DFT results

When magnesium- and titanium-codoped wurtzite AlN, with 16.7% and 16.7% of cation sites occupied, respectively (σ = 0, monodomain, single SQS configuration, Al32Mg8Ti8N48) is calculated with DFT-PBEsol (remark: not checked against measurements), the piezoelectric coefficient e33 is 1.98 C/m2, the piezoelectric coefficient e31 is -0.63 C/m2, the piezoelectric coefficient e15 is -0.25 C/m2 and the substrate-clamped piezoelectric coefficient (e31,f) is -1.63 C/m2.
We ran DFT-r2SCAN on polar orthorhombic (Pca21) Hf0.5Zr0.5O2 with Al on 6.25% of the cation sites and compensating vacancies on 1.56% of the O sites ((001) film at -3% biaxial strain, one quasi-random Hf15Zr15Al2O63 cell, single domain, axis 1 the long one and 3 along the polarization as counted from fluorite) (remark: not checked against measurements) and found that its piezoelectric coefficient e33 is -0.14 C/m2, its piezoelectric coefficient e31 is -0.59 C/m2, its piezoelectric coefficient e32 is -1.58 C/m2, its piezoelectric coefficient e15 is -0.02 C/m2 and its piezoelectric coefficient e24 is 1.01 C/m2.
We ran DFT-HSE06 on wurtzite GaN with 25% Dy on the cation sublattice (σ = 0, monodomain, single SQS configuration, Ga36Dy12N48) (remark: not checked against measurements) and found that its piezoelectric coefficient e33 is 1.48 C/m2, its piezoelectric coefficient e31 is -0.58 C/m2, its piezoelectric coefficient e15 is -0.31 C/m2 and its substrate-clamped piezoelectric coefficient (e31,f) is -1.24 C/m2.
When O-deficient orthorhombic Pca2_1 ZrO2 with uncompensated vacancies on 1.56% of the O sites ((111) layer strained +2% along both in-plane axes, Zr32O63 cell, single ferroelectric domain, long axis labeled 1, polarized along axis 3 relative to the fluorite structure) is calculated with DFT-PBEsol (remark: not checked against measurements), the piezoelectric coefficient e33 is -1.70 C/m2, the piezoelectric coefficient e31 is -2.21 C/m2, the piezoelectric coefficient e32 is -1.99 C/m2, the piezoelectric coefficient e15 is -0.37 C/m2 and the piezoelectric coefficient e24 is 0.81 C/m2.
When wurtzite AlN with Ca on 25% of the cation sites and Ge on 25% of the cation sites (stress-free, one quasi-random Al24Ca12Ge12N48 cell, single domain) is calculated with DFT-r2SCAN (remark: not checked against measurements), the piezoelectric coefficient e33 is 1.29 C/m2, the piezoelectric coefficient e31 is -0.51 C/m2, the piezoelectric coefficient e15 is -0.27 C/m2 and the substrate-clamped piezoelectric coefficient (e31,f) is -1.03 C/m2.
When wurtzite Al0.83Sc0.17N with 16.7% Lu on the cation sublattice (σ = 0, monodomain, single SQS configuration, Al32Sc8Lu8N48) is calculated with DFT-r2SCAN (remark: not checked against measurements), the piezoelectric coefficient e33 is 2.20 C/m2, the piezoelectric coefficient e31 is -0.69 C/m2, the piezoelectric coefficient e15 is -0.27 C/m2 and the substrate-clamped piezoelectric coefficient (e31,f) is -1.93 C/m2.
We ran DFT-r2SCAN on HfO2:Y (Pca2₁, 6.25% cation-site substitution, 1.56% of O sites vacant for charge balance) (ε_biax = +1%, (001) film, one Hf30Y2O63 SQS, monodomain, axes: 1 long, 3 along P (P = 0 in fluorite)) (remark: not checked against measurements) and found that its piezoelectric coefficient e33 is -1.54 C/m2, its piezoelectric coefficient e31 is -2.29 C/m2, its piezoelectric coefficient e32 is -1.54 C/m2, its piezoelectric coefficient e15 is -0.43 C/m2 and its piezoelectric coefficient e24 is 0.49 C/m2.
We ran DFT (LDA) on ZrO2:Sc (Pca2₁, 6.25% cation-site substitution, 1.56% of O sites vacant for charge balance) (ε_biax = -1%, (111) film, one Zr30Sc2O63 SQS, monodomain, axes: 1 long, 3 along P (P = 0 in fluorite)) (remark: not checked against measurements) and found that its piezoelectric coefficient e33 is -1.74 C/m2, its piezoelectric coefficient e31 is -0.69 C/m2, its piezoelectric coefficient e32 is -1.64 C/m2, its piezoelectric coefficient e15 is -0.09 C/m2 and its piezoelectric coefficient e24 is 0.78 C/m2.
We ran r2SCAN+rVV10 on polar orthorhombic (Pca21) Hf0.5Zr0.5O2 with Sr on 6.25% of the cation sites and compensating vacancies on 3.12% of the O sites ((111) film at +2% biaxial strain, one quasi-random Hf15Zr15Sr2O62 cell, single domain, axis 1 the long one and 3 along the polarization as counted from fluorite) (remark: not checked against measurements) and found that its piezoelectric coefficient e33 is -1.51 C/m2, its piezoelectric coefficient e31 is -1.79 C/m2, its piezoelectric coefficient e32 is -2.50 C/m2, its piezoelectric coefficient e15 is -0.46 C/m2 and its piezoelectric coefficient e24 is 0.55 C/m2.
We ran DFT-PBEsol on HfO2:Be (Pca2₁, 3.12% cation-site substitution, 1.56% of O sites vacant for charge balance) (ε_biax = 0%, (111) film, one Hf31BeO63 SQS, monodomain, axes: 1 long, 3 along P (P = 0 in fluorite)) (remark: not checked against measurements) and found that its piezoelectric coefficient e33 is -1.68 C/m2, its piezoelectric coefficient e31 is -1.53 C/m2, its piezoelectric coefficient e32 is -1.48 C/m2, its piezoelectric coefficient e15 is -0.17 C/m2 and its piezoelectric coefficient e24 is 0.59 C/m2.
When polar Pca2₁ Hf0.5Zr0.5O2 with cation-site fractions of 12.5% La and 12.5% Ta (stress-free, one Hf12Zr12La4Ta4O64 SQS, monodomain, 1 = long axis, 3 = polarization direction with fluorite as the nonpolar reference) is calculated with DFT-PBEsol (remark: not checked against measurements; the polar phase is strongly distorted), the piezoelectric coefficient e33 is -3.13 C/m2, the piezoelectric coefficient e31 is -2.59 C/m2, the piezoelectric coefficient e32 is -2.64 C/m2, the piezoelectric coefficient e15 is -0.32 C/m2 and the piezoelectric coefficient e24 is 1.30 C/m2.
When zinc- and silicon-codoped wurtzite AlN, with 8.33% and 8.33% of cation sites occupied, respectively ((0001) film, biaxial strain ε = -3%, one Al40Zn4Si4N48 quasirandom cell, no domain walls) is calculated with DFT (LDA) (remark: not checked against measurements), the piezoelectric coefficient e33 is 1.04 C/m2, the piezoelectric coefficient e31 is -0.82 C/m2, the piezoelectric coefficient e15 is -0.58 C/m2 and the substrate-clamped piezoelectric coefficient (e31,f) is -1.09 C/m2.
We ran r2SCAN+rVV10 on polar orthorhombic (Pca21) ZrO2 with S on 3.12% of the anion sites (no applied stress, Zr32O62S2 model cell, single-domain crystal, axis convention: 1 the longest axis, 3 parallel to P on the fluorite-referenced branch) (remark: not checked against measurements) and found that its piezoelectric coefficient e33 is -1.74 C/m2, its piezoelectric coefficient e31 is -1.47 C/m2, its piezoelectric coefficient e32 is -1.95 C/m2, its piezoelectric coefficient e15 is -0.23 C/m2 and its piezoelectric coefficient e24 is 0.70 C/m2.
We ran r2SCAN+rVV10 on polar orthorhombic (Pca21) Hf0.5Zr0.5O2 with Ba on 3.12% of the cation sites and compensating vacancies on 1.56% of the O sites ((111) film at -3% biaxial strain, one quasi-random Zr16Hf15BaO63 cell, single domain, axis 1 the long one and 3 along the polarization as counted from fluorite) (remark: not checked against measurements) and found that its piezoelectric coefficient e33 is -2.62 C/m2, its piezoelectric coefficient e31 is -1.23 C/m2, its piezoelectric coefficient e32 is -2.25 C/m2, its piezoelectric coefficient e15 is -0.13 C/m2 and its piezoelectric coefficient e24 is 0.70 C/m2.
We ran DFT-HSE06 on wurtzite ZnO with Na on 8.33% of the cation sites and In on 8.33% of the cation sites (stress-free, one quasi-random Zn40Na4In4O48 cell, single domain) (remark: not checked against measurements) and found that its piezoelectric coefficient e33 is 1.22 C/m2, its piezoelectric coefficient e31 is -0.56 C/m2, its piezoelectric coefficient e15 is -0.42 C/m2 and its substrate-clamped piezoelectric coefficient (e31,f) is -1.21 C/m2.
When wurtzite GaN with 33.3% Lu on the cation sublattice ((0001) film, biaxial strain ε = -3%, one Ga32Lu16N48 quasirandom cell, no domain walls) is calculated with DFT-r2SCAN (remark: not checked against measurements), the piezoelectric coefficient e33 is 0.81 C/m2, the piezoelectric coefficient e31 is -0.61 C/m2, the piezoelectric coefficient e15 is -0.49 C/m2 and the substrate-clamped piezoelectric coefficient (e31,f) is -0.97 C/m2.
We ran DFT-r2SCAN on wurtzite Al0.75Sc0.25N with 16.7% Ga on the cation sublattice ((0001) film, biaxial strain ε = 0%, one Al28Sc12Ga8N48 quasirandom cell, no domain walls) (remark: not checked against measurements) and found that its piezoelectric coefficient e33 is 1.94 C/m2, its piezoelectric coefficient e31 is -0.64 C/m2, its piezoelectric coefficient e15 is -0.26 C/m2 and its substrate-clamped piezoelectric coefficient (e31,f) is -1.57 C/m2.
We ran DFT (LDA) on wurtzite AlN with Zn on 16.7% of the cation sites and Zr on 16.7% of the cation sites ((0001) film at +1% biaxial strain, one quasi-random Al32Zn8Zr8N48 cell, single domain) (remark: not checked against measurements) and found that its piezoelectric coefficient e33 is 2.65 C/m2, its piezoelectric coefficient e31 is -0.71 C/m2, its piezoelectric coefficient e15 is -0.29 C/m2 and its substrate-clamped piezoelectric coefficient (e31,f) is -2.17 C/m2.
We ran DFT (LDA) on wurtzite AlN with B on 8.33% of the cation sites ((0001) film at -2% biaxial strain, one quasi-random Al44B4N48 cell, single domain) (remark: not checked against measurements) and found that its piezoelectric coefficient e33 is 1.15 C/m2, its piezoelectric coefficient e31 is -0.75 C/m2, its piezoelectric coefficient e15 is -0.47 C/m2 and its substrate-clamped piezoelectric coefficient (e31,f) is -1.06 C/m2.
We ran DFT-PBEsol on HfO2 (polar orthorhombic, Pca2_1) co-doped with Al on 6.25% and Ce on 3.12% of cation sites, with charge-compensating vacancies on 1.56% of the O sublattice (stress-free, one Hf29Al2CeO63 SQS, monodomain, 1 = long axis, 3 = polarization direction with fluorite as the nonpolar reference) (remark: not checked against measurements) and found that its piezoelectric coefficient e33 is -1.55 C/m2, its piezoelectric coefficient e31 is -1.36 C/m2, its piezoelectric coefficient e32 is -1.42 C/m2, its piezoelectric coefficient e15 is -0.12 C/m2 and its piezoelectric coefficient e24 is 0.77 C/m2.
We ran DFT-PBEsol on wurtzite AlN with 41.7% Sc on the cation sublattice ((0001) film, biaxial strain ε = -3%, one Al28Sc20N48 quasirandom cell, no domain walls) (remark: not checked against measurements) and found that its piezoelectric coefficient e33 is 1.77 C/m2, its piezoelectric coefficient e31 is -0.78 C/m2, its piezoelectric coefficient e15 is -0.42 C/m2 and its substrate-clamped piezoelectric coefficient (e31,f) is -1.84 C/m2.
We ran DFT (LDA) on magnesium- and tantalum-codoped wurtzite AlN, with 16.7% and 8.33% of cation sites occupied, respectively ((0001) film, biaxial strain ε = 0%, one Al36Mg8Ta4N48 quasirandom cell, no domain walls) (remark: not checked against measurements) and found that its piezoelectric coefficient e33 is 2.00 C/m2, its piezoelectric coefficient e31 is -0.63 C/m2, its piezoelectric coefficient e15 is -0.32 C/m2 and its substrate-clamped piezoelectric coefficient (e31,f) is -1.51 C/m2.
We ran DFT-r2SCAN on polar Pca2₁ HfO2 with cation-site fractions of 6.25% Al and 6.25% Ta (ε_biax = 0%, (001) film, one Hf28Al2Ta2O64 SQS, monodomain, axes: 1 long, 3 along P (P = 0 in fluorite)) (remark: not checked against measurements) and found that its piezoelectric coefficient e33 is -1.53 C/m2, its piezoelectric coefficient e31 is -2.85 C/m2, its piezoelectric coefficient e32 is -1.76 C/m2, its piezoelectric coefficient e15 is -0.53 C/m2 and its piezoelectric coefficient e24 is 0.64 C/m2.
When wurtzite ZnO with Na on 4.17% of the cation sites and B on 4.17% of the cation sites (stress-free, one quasi-random Zn44Na2B2O48 cell, single domain) is calculated with DFT-HSE06 (remark: not checked against measurements), the piezoelectric coefficient e33 is 1.09 C/m2, the piezoelectric coefficient e31 is -0.52 C/m2, the piezoelectric coefficient e15 is -0.42 C/m2 and the substrate-clamped piezoelectric coefficient (e31,f) is -1.02 C/m2.
We ran DFT-r2SCAN on Hf0.5Zr0.5O2:Y (Pca2₁, 6.25% cation-site substitution, 1.56% of O sites vacant for charge balance) (ε_biax = 0%, (001) film, one Hf15Zr15Y2O63 SQS, monodomain, axes: 1 long, 3 along P (P = 0 in fluorite)) (remark: not checked against measurements) and found that its piezoelectric coefficient e33 is -1.25 C/m2, its piezoelectric coefficient e31 is -1.53 C/m2, its piezoelectric coefficient e32 is -1.54 C/m2, its piezoelectric coefficient e15 is -0.24 C/m2 and its piezoelectric coefficient e24 is 0.64 C/m2.
When calcium- and zirconium-codoped wurtzite AlN, with 8.33% and 8.33% of cation sites occupied, respectively (σ = 0, monodomain, single SQS configuration, Al40Ca4Zr4N48) is calculated with DFT-PBEsol (remark: not checked against measurements), the piezoelectric coefficient e33 is 1.84 C/m2, the piezoelectric coefficient e31 is -0.69 C/m2, the piezoelectric coefficient e15 is -0.38 C/m2 and the substrate-clamped piezoelectric coefficient (e31,f) is -1.50 C/m2.
When Hf0.5Zr0.5O2 (polar orthorhombic, Pca2_1) co-doped with La on 6.25% and Ti on 3.12% of cation sites, with charge-compensating vacancies on 1.56% of the O sublattice (stress-free, one Zr15Hf14La2TiO63 SQS, monodomain, 1 = long axis, 3 = polarization direction with fluorite as the nonpolar reference) is calculated with DFT-PBEsol (remark: not checked against measurements), the piezoelectric coefficient e33 is -1.49 C/m2, the piezoelectric coefficient e31 is -1.60 C/m2, the piezoelectric coefficient e32 is -1.65 C/m2, the piezoelectric coefficient e15 is -0.30 C/m2 and the piezoelectric coefficient e24 is 0.72 C/m2.
We ran DFT-r2SCAN on wurtzite GaN co-doped with Be on 8.33% of cation sites and O on 8.33% of anion sites (σ = 0, monodomain, single SQS configuration, Ga44Be4N44O4) (remark: not checked against measurements) and found that its piezoelectric coefficient e33 is 0.97 C/m2, its piezoelectric coefficient e31 is 0.11 C/m2, its piezoelectric coefficient e15 is -0.10 C/m2 and its substrate-clamped piezoelectric coefficient (e31,f) is -0.09 C/m2.
We ran r2SCAN+rVV10 on polar orthorhombic (Pca21) Hf0.5Zr0.5O2 with Mg on 3.12% of the cation sites and compensating vacancies on 1.56% of the O sites ((111) film at -3% biaxial strain, one quasi-random Zr16Hf15MgO63 cell, single domain, axis 1 the long one and 3 along the polarization as counted from fluorite) (remark: not checked against measurements) and found that its piezoelectric coefficient e33 is -2.23 C/m2, its piezoelectric coefficient e31 is -0.95 C/m2, its piezoelectric coefficient e32 is -1.87 C/m2, its piezoelectric coefficient e15 is -0.13 C/m2 and its piezoelectric coefficient e24 is 0.77 C/m2.
We ran DFT-PBEsol on polar Pca2₁ HfO2 with cation-site fractions of 3.12% Ba and 6.25% Nb (stress-free, one Hf29Nb2BaO64 SQS, monodomain, 1 = long axis, 3 = polarization direction with fluorite as the nonpolar reference) (remark: not checked against measurements) and found that its piezoelectric coefficient e33 is -1.43 C/m2, its piezoelectric coefficient e31 is -1.88 C/m2, its piezoelectric coefficient e32 is -1.51 C/m2, its piezoelectric coefficient e15 is -0.21 C/m2 and its piezoelectric coefficient e24 is 0.80 C/m2.
We ran DFT-r2SCAN on strontium- and germanium-codoped wurtzite GaN, with 25% and 25% of cation sites occupied, respectively (σ = 0, monodomain, single SQS configuration, Ga24Sr12Ge12N48) (remark: not checked against measurements; the gap is narrow, which makes responses unsure) and found that its piezoelectric coefficient e33 is 0.77 C/m2, its piezoelectric coefficient e31 is -0.10 C/m2, its piezoelectric coefficient e15 is -0.10 C/m2 and its substrate-clamped piezoelectric coefficient (e31,f) is -0.38 C/m2.
We ran DFT (LDA) on polar orthorhombic (Pca21) ZrO2 with Ta on 12.5% of the cation sites and N on 6.25% of the anion sites (stress-free, one Zr28Ta4O60N4 SQS, monodomain, 1 = long axis, 3 = polarization direction with fluorite as the nonpolar reference) (remark: not checked against measurements) and found that its piezoelectric coefficient e33 is -1.53 C/m2, its piezoelectric coefficient e31 is -1.36 C/m2, its piezoelectric coefficient e32 is -1.66 C/m2, its piezoelectric coefficient e15 is -0.27 C/m2 and its piezoelectric coefficient e24 is 0.83 C/m2.